When the recoil ejection of Mg from the surface of MgO(100) with 2 Cl substituted for each O at 5.7 per nm², from the bare surface (1.41 nm² slab at 0 K, Mg launched at 11.52 eV along the outward normal from 1.42 Å below the top atom, 6 bonds to substrate Cl, single run) is calculated with r2SCAN molecular dynamics, the rise of the Mg (at 5.68 fs) is 0.54 Å, the rise of the Mg (at 11.53 fs) is 1.08 Å, the rise of the Mg (at 16.58 fs) is 1.52 Å, the rise of the Mg (at 22.86 fs) is 2.06 Å, the rise of the Mg (at 29.65 fs) is 2.58 Å and the rise of the Mg (at 36.03 fs) is 3.02 Å.